First-principles data

Q: What does PET-OMAD-S (machine-learned potential) give for the (010) PbBi surface in P2₁/m, monoclinic (thickness t = 17.9 Å) (remark: doubtful)?
A: The surface energy per unit area is 0.38 J m⁻².

Task: estimate the PET-OMAD-S (machine-learned potential) result for the (11-20) surface of KLuS2 in R-3m (8.0 Å film).
Answer: surface energy per unit area 0.57 J m⁻²

Q: What does PBE give for the (112̄0) W₂CO surface in P3m1, trigonal (thickness t = 7.3 Å) (remark: doubtful: it includes the strain energy of another functional's geometry)?
A: The surface energy per unit area is 0.85 J m⁻².

Q: What does optB86b-vdW give for the (001) WMo₂Si₆ surface in C222, orthorhombic (thickness t = 13.2 Å) (remark: doubtful: it includes the strain energy of another functional's geometry)?
A: The surface energy per unit area is 2.27 J m⁻².

Task: estimate the MACE-MPA-0 (machine-learned potential) result for the (010) surface of TiVSi4 in Amm2 (5.2 Å film).
Answer: surface energy per unit area 1.91 J m⁻²

Q: What does LDA (VWN) give for the (001) surface of Ta in Im-3m (4.9 Å film) (remark: doubtful: it includes the strain energy of another functional's geometry)?
A: The surface energy per unit area is 2.81 J m⁻².
Experimentally, Ta (Im-3m) has a mean surface energy of 2.5 J/m² (solid-vapor, at the melting point).

Q: What does EAM (force field) give for the (100) Co₂NiCu surface in I4/mmm, tetragonal (thickness t = 5.1 Å)?
A: The surface energy per unit area is 1.89 J m⁻².

Q: What does PET-OMat-S (machine-learned potential) give for the (010) ordered Mg₀.₅Cd₀.₅Se surface in Pmn2₁, orthorhombic (thickness t = 8.5 Å)?
A: The surface energy per unit area is 0.28 J m⁻².

Task: estimate the LDA result for the (001) rock-salt PbTe surface (thickness t = 16.1 Å).
Answer: surface energy per unit area 0.32 J m⁻²

Task: estimate the PET-OMAD-S (machine-learned potential) result for the (101̄0) wurtzite MgTe surface in P6₃mc, hexagonal (thickness t = 8.0 Å).
Answer: surface energy per unit area 0.30 J m⁻²

Task: estimate the rigid-ion Morse (force field) result for the (001) surface of α-PbO2-type SnO2 in Pbcn (7.9 Å film).
Answer: surface energy per unit area 2.01 J m⁻²

Q: What does RPBE give for the (112̄0) Mg₂HgZn₂Te₅ surface in R3m, rhombohedral (thickness t = 9.1 Å) (remark: doubtful: it includes the strain energy of another functional's geometry)?
A: The surface energy per unit area is 0.17 J m⁻².

Q: What does PBE give for the (110) surface of NbAs in I41md (7.3 Å film) (remark: doubtful: it includes the strain energy of another functional's geometry)?
A: The surface energy per unit area is 1.81 J m⁻².

Q: What does r2SCAN give for the (100) surface of Ga2AlP3 in I-4m2 (7.7 Å film) (remark: doubtful: it includes the strain energy of another functional's geometry)?
A: The surface energy per unit area is 0.94 J m⁻².

Q: What does MACE-MPA-0 (machine-learned potential) give for the (112̄0) ordered PbSe₀.₅Te₀.₅ surface in R3̄m, rhombohedral (thickness t = 4.4 Å)?
A: The surface energy per unit area is 0.16 J m⁻².

Task: estimate the PBEsol result for the (110) ordered Sc₀.₅Al₀.₅N surface in P4/mmm, tetragonal (thickness t = 19.3 Å).
Answer: surface energy per unit area 1.14 J m⁻²

Q: What does SevenNet-l3i5 (machine-learned potential) give for the (100) ZrGa₃ surface in I4/mmm, tetragonal (thickness t = 5.9 Å)?
A: The surface energy per unit area is 1.25 J m⁻².

Task: estimate the PBE result for the (110) ZrPtSi surface in F4̄3m, cubic (thickness t = 10.8 Å).
Answer: surface energy per unit area 1.96 J m⁻²

Task: estimate the PBE result for the (100) surface of orthorhombic ZnGeN2 in Pna21 (8.2 Å film) (remark: doubtful: it includes the strain energy of another functional's geometry).
Answer: surface energy per unit area 1.75 J m⁻²

Task: estimate the PBEsol result for the (0001) hcp Ti surface (thickness t = 4.6 Å).
Answer: surface energy per unit area 2.03 J m⁻²
As measured, Ti (P63/mmc) has a mean surface energy of 1.7 J/m².

Q: What does PET-MAD-S 1.6 (machine-learned potential) give for the (110) Hf₂TiN₃ surface in I4/mmm, tetragonal (thickness t = 4.5 Å)?
A: The surface energy per unit area is 1.54 J m⁻².

Task: estimate the r2SCAN result for the (001) ordered PdSi₀.₅Ge₀.₅ surface in P2₁, monoclinic (thickness t = 5.4 Å) (remark: doubtful: it includes the strain energy of another functional's geometry).
Answer: surface energy per unit area 0.75 J m⁻²

Q: What does MACE-MPA-0 (machine-learned potential) give for the (100) surface of MgAs2O6 in P42/mnm (6.7 Å film)?
A: The surface energy per unit area is 0.47 J m⁻².

Task: estimate the PET-OMat-S (machine-learned potential) result for the (0001) Mn₃Ir surface in P6₃/mmc, hexagonal (thickness t = 6.1 Å).
Answer: surface energy per unit area 2.42 J m⁻²

Task: estimate the PBE result for the (0001) beta-Si₃N₄ surface in P6₃/m, hexagonal (thickness t = 4.4 Å).
Answer: surface energy per unit area 2.81 J m⁻²
Measurements on Si3N4 (phase not stated) find a mean surface energy of 1.8 J/m² (clean powder surface).

Task: estimate the SevenNet-0 (machine-learned potential) result for the (010) surface of Mg3CdO4 in C2/m (6.2 Å film).
Answer: surface energy per unit area 1.65 J m⁻²

Task: estimate the PBEsol result for the (100) CaLaAlO₄ surface in I4mm, tetragonal (thickness t = 3.7 Å).
Answer: surface energy per unit area 1.12 J m⁻²

Task: estimate the CHGNet 0.3.0 (machine-learned potential) result for the (001) Co surface in Fm3̄m, cubic (thickness t = 19.0 Å).
Answer: surface energy per unit area 1.61 J m⁻²
In the lab, Co (Fm-3m) shows a mean surface energy of 1.95 J/m² (solid-vapour, near melting point).

Task: estimate the PBEsol result for the (001) C11b NbSi₂ surface (thickness t = 16.4 Å).
Answer: surface energy per unit area 1.94 J m⁻²

Q: What does MACE-MPA-0 (machine-learned potential) give for the (101̄0) alpha-quartz SiO₂ surface in P3₁21, trigonal (thickness t = 15.9 Å)?
A: The surface energy per unit area is 2.23 J m⁻².
In the lab, it shows a surface energy of 1 J/m² (quartz, single crystal, (10-10) face).

Q: What does LDA give for the (11-20) surface of wurtzite MgO in P63mc (9.9 Å film) (remark: doubtful: it includes the strain energy of another functional's geometry)?
A: The surface energy per unit area is 1.73 J m⁻².
As measured, MgO (Fm-3m) has a mean surface energy of 1 J/m² (298 K).

Q: What does WC give for the (110) cubic AlN surface in F4̄3m, cubic (thickness t = 10.9 Å) (remark: doubtful: it includes the strain energy of another functional's geometry)?
A: The surface energy per unit area is 2.37 J m⁻².